We ran r2SCAN molecular dynamics on the recoil ejection of HfCl2 from the surface of amorphous HfO2 with 6.7 OH per nm², then modified (added HCl: 5.0 per nm²) (outward normal recoil of the entire HfCl₂ group, E = 7.127 eV (4 Hf-O + 1 Hf-Cl bonds to the substrate, Hf depth 1.85 Å from the topmost atom), 1.19 nm² lateral cell, 0 K, 1 trajectory, ejected fragment = kicked atoms + ligands carried along − any that split off) (remark: may be off, as the trajectory didn't conserve energy well; a learned potential made the glass) and found that its rise of the departing fragment (at 391.3 fs) is 3.51 Å, its rise of the departing fragment (at 488.8 fs) is 4.01 Å and its rise of the departing fragment (at 581.8 fs) is 4.50 Å.